{"compound": "gaseous CHCl2I", "system": "name: dichloroiodomethane", "method": "ωB97M-V//ωB97X-D3(BJ)", "I 5p share of the extra electron's orbital in the fragmented anion [%]": 98, "root-mean-square radius of the extra electron's orbital in the fragmented anion [Å]": 1.6}